PBE predicts that a Ga-on-Si substitution (site 2 of 4) in Zr2TiPdSi4 (Pm, monoclinic) (25% Ga-doped) has a N(E) within ~0.4 eV of EF of 0.566 states/eV per atom. RPBE+U predicts that O substituting for N (next to 6 Ti) in Hf2Ti3N5 (I4/mmm) (20% O) has a N(E) within ~0.4 eV of EF of 0.412 states/eV per atom. r²SCAN gives a neutral C vacancy in Hf4CN3 (Pm-3m) (32-atom cell) a N(E) within ~0.4 eV of EF of 0.310 states/eV per atom. PBEsol+D3(BJ) predicts that Cl substituting for O in CuO (P42/mmc) (1 in 16) has a N(E) within ~0.4 eV of EF of 0.553 states/eV per atom. PBEsol gives a C-on-N substitution (next to 3 Mo and 3 Nb) in NbMoN2 (P-6m2, hexagonal) (6.25% C-doped) a N(E) within ~0.4 eV of EF of 0.368 states/eV per atom. rev-vdW-DF2 gives CdMg4SeTe4 (R-3m) a N(E) within ~0.4 eV of EF of 0.212 states/eV per atom. PBE+rVV10L predicts that NbMoSSe3 (P3m1, trigonal) (remark: doubtful) has a N(E) within ~0.4 eV of EF of 0.376 states/eV per atom. LDA gives LiYGa4 (P-6m2, hexagonal) a N(E) within ~0.4 eV of EF of 0.138 states/eV per atom.